Computed values

Task: estimate the r²SCAN result for HfZrS2Se2 [Cm] (remark: doubtful: it includes the strain energy of another functional's geometry).
Answer: E_f -1.7 eV/atom